First-principles data

We ran Boltzmann equation in PET-OMat, on a structure that the potential relaxed and DFT didn't, with U's mass set to 175 on UVB2O6 [#148] (temperature: 300, grain: 50, mass of: U, mass: 175.0) and found that its share of the lattice thermal conductivity that is tunnelling between modes at 300 K by the Boltzmann equation in a learned potential, with one element's mass changed is 3.13 %, its share of the heat-carrying phonons' scattering that is by four-phonon collisions at 300 K by the Boltzmann equation in a learned potential, with one element's mass changed is 6.8 %, its free path beyond which half of the heat is carried at 300 K by the Boltzmann equation in a learned potential, with one element's mass changed is 56.2 nm, its lattice thermal conductivity along a at 300 K by the Boltzmann equation in a learned potential, with one element's mass changed is 9.01 W/(m K), its lattice thermal conductivity along b at 300 K by the Boltzmann equation in a learned potential, with one element's mass changed is 9.01 W/(m K) and its lattice thermal conductivity along c at 300 K by the Boltzmann equation in a learned potential, with one element's mass changed is 8.81 W/(m K).
We ran r²SCAN on the (20-1) surface plane of MgGa6Al5Nb3O24 [#8] and found that its surface energy is 1.05 J/m2.
When LuY(BO3)2 [#148] (wavelength: 589) is calculated with HSE06, the refractive index at 589 nm on HSE06's bands is 1.75 and the birefringence at 589 nm on HSE06's bands is 0.051.
When NiAu3O6 [C2/c] is calculated with r2SCAN+U (remark: the magnetic order is undecided), the magnetic moment is 0.10 μB/atom.
When the (10-1) surface plane of Sr2LuTaN4 [#13] is calculated with r²SCAN, the ionization potential is 3.01 eV.
We ran HSE06 on Lu6TcO12 [R-3] and found that its calculated least direct gap is 1.55 eV.
When Fe4CoCu [#156] is calculated with r²SCAN, the formation energy is 0.01 eV/atom.
We ran r²SCAN on V4CP3 [P-3m1] and found that its volume is 12.5 Å³/atom.